## La₂Mo₂Ge₂C (C2/m)
r²SCAN results
rigidity modulus: 57.3 GPa
tensile modulus: 146 GPa
Poisson ratio (ν): 0.28
volumetric mass density: 7.39 g/cm3
K: 107 GPa
universal elastic anisotropy index: 0.79

## LaSc₂Au₄Al (R3̄m)
r²SCAN results
volume-specific absorption cross-section σ_abs/V of a small sphere in H₂O (400–700 nm): 25 μm²/μm³
volume-specific absorption cross-section σ_abs/V of a small sphere in H₂O (700–1350 nm): 3.9 μm²/μm³

## V₂Br₃Cl (C2/m)
HSE06 results
theoretical minimum vertical gap between the valence and conduction bands: 4.11 eV

## MgSiB (R3m)
r²SCAN results
remark: metallic, and in good metals electrons carry most of the heat
K/G: 1.45
speed of longitudinal sound waves: 8.82 km s⁻¹
transverse speed of sound: 5.29 km s⁻¹
average sound velocity: 5.85 km s⁻¹
Debye temp.: 723 K
κph,min: 1.9 W/m·K

## TiRhPdGa (I-4m2)
r²SCAN results
reflectance at 450 nm: 53 %
reflectance at 550 nm: 52 %
reflectance at 633 nm: 51 %
reflectance at 650 nm: 51 %

## Mg₃Co₂Al₇ (C2/c)
r²SCAN results
cobalt 3d density of states at the Fermi energy per eV per cobalt atom: 0.71
aluminum 3p density of states at the Fermi energy per eV per aluminum atom: 0.28

## SmCrO₄ (I4₁22)
HSE06 results
remark: 4f moments left out
magnitude of the largest Cr magnetic moment within atomic spheres: 0.78 μB

## Ca₂Y (P3̄m1)
r²SCAN results
mean Bader charge on calcium atoms: 0.74 e
mean Bader charge on yttrium atoms: -1.48 e